Calculated properties

1. germanium ditelluride [P3_121, no. 152]: B1WC calculated minimum vertical band gap 0.999 eV